Computed values

crystal & space group & method & result \\
\hline
Y2Pt3Cu & P63/mmc & DFT (r2SCAN) & permittivity at 633 nm (ε1) 5.7; permittivity at 633 nm (ε2) 25 \\
Fe2Mo2O7(SeO3)2·H2O & C2/c & r2SCAN+U & field gradient Vzz (H) 3.45 ×10²¹ V/m²; field gradient's asymmetry (H) 0.10; quadrupole coupling size (H) 0.239 MHz; highest NQR line (H) 0.185 MHz; field gradient Vzz (Se) -35.1 ×10²¹ V/m²; field gradient's asymmetry (Se) 0.06 \\